Calculations on gaseous Hf(OSi(CH3)(OSiH3)2)(CH3)Cp2 with ωB97X-D3(BJ) yield a μ of 2.76 D.
Calculations on gaseous Mo(SiH3)2Cp2 with ωB97X-D3(BJ) yield a μ of 5.34 D.
Calculations on gaseous BrO2 (name: bromine dioxide) with ωB97M-V without VV10//ωB97X-D3(BJ) yield a dipole moment μ of 2.90 D.
Calculations on gaseous Co(NH2NH)(CO)2 with ωB97X-D3(BJ) yield a μ of 3.89 D.
With rev-vdW-DF2, we obtain for gaseous AlC10H21N2, the monomer of Al2(C8H15N2)2(Me)4 (C8H15N2 has SMILES CC(C)(C)N=C1CCC[N-]1) (from the crystal with space group P21/c, 4 formula units per primitive cell) a μ of 3.84 D.
Calculations on gaseous MoCl5(OH) (name: pentachloro(hydroxo)molybdenum) with ωB97M-V without VV10//ωB97X-D3(BJ) yield a dipole moment μ of 1.68 D.
Calculations on the xenon–cesium neutral-atom pair in isolation (lowest state found, a positive value means Cs is the positive end of the dipole) with scalar-relativistic r2SCAN yield a dipole moment μ at an interatomic distance of 2.4 Å of 0.57 D, a dipole moment μ at an interatomic distance of 2.6 Å of 0.00 D, a dipole moment μ at an interatomic distance of 2.8 Å of -0.67 D, a dipole moment μ at an interatomic distance of 3 Å of -1.24 D, a dipole moment μ at an interatomic distance of 3.25 Å of -1.69 D and a dipole moment μ at an interatomic distance of 3.5 Å of -1.88 D.
With ωB97M-V without VV10//ωB97X-D3(BJ), we obtain for gaseous GeF4(NH3) (name: amminetetrafluorogermanium) a dipole moment μ of 6.46 D.